Si: silicon with 1 N and 2 Si added, structure 6d626b was studied in PBEsol, where its energy from the start equals 0.43 eV.